{"compound": "Ga8Al2N4As5P", "space_group": "Pm, no. 6", "method": "HSE06", "remark": "doubtful: it includes the strain energy of another functional's geometry", "formation energy [eV/atom]": -0.24}
{"compound": "BaTa2S6", "space_group": "C2/m, no. 12", "method": "PET-MAD-S 1.6 (machine-learned potential)", "formation energy [eV/atom]": -1.36}
{"compound": "CuAg3Cd2Ge2S4Se4", "space_group": "C2, no. 5", "method": "r2SCAN", "formation energy [eV/atom]": -0.41}
{"compound": "ordered Hf0.6Ti0.4S2", "space_group": "C2/m, no. 12", "method": "r2SCAN", "remark": "doubtful: it includes the strain energy of another functional's geometry", "formation energy [eV/atom]": -1.69}
{"compound": "AgIn12Bi6", "space_group": "R-3, no. 148", "method": "BEEF-vdW", "remark": "doubtful: it includes the strain energy of another functional's geometry", "formation energy [eV/atom]": 0.10}
{"compound": "RuPt8", "space_group": "I4/mmm", "method": "vdW-DF2", "formation energy [eV/atom]": 0.02}
{"compound": "La3RhNi2Sn3", "space_group": "P-62m", "method": "SevenNet-0 (machine-learned potential)", "formation energy [eV/atom]": -0.72}
{"compound": "YSc3In4N8", "space_group": "R3m", "method": "rev-vdW-DF2", "remark": "doubtful: it includes the strain energy of another functional's geometry", "formation energy [eV/atom]": -0.94}